{"formula": "Si(111), with one F on each top Si atom", "case": "etch step (*Si)3SiF + CF2(g) → (*Si)2SiF-CF2-*Si (CF2 inserting into the Si-Si back bond), 1.15 nm² cell", "xc": "ωB97M-V//r²SCAN+rVV10", "remark": "not checked against measurements", "reactant adsorption energy before reaction (negative means binding) [eV]": -0.20, "energy of reaction, separated reactants to product [eV]": -1.04}